RPBE ΔSCF on r²SCAN+rVV10 geometries gives a surface Ru atom (bonded to 9 Ru, and to O of the adsorbate; level with the adsorbate-free surface's top heavy atom) beside intact adsorbed tBuCOOH on bare (0001)-oriented ruthenium surface (coverage = 0.99/nm2) (remark: its lab check passed, but had no case like this) a BE(Ru 3d5/2) relative to the Fermi edge with single-line experimental calibration of 279.87 eV and an E_B(Ru 3d5/2) − E_B(substrate Ru 3d5/2) of -0.13 eV.